Computed values

PET-OMat-S (machine-learned potential) predicts that a Bi_{Ca} center in beta-Ca3N2 (substitution level 1/18) has an energy of substitution of 2.42 eV.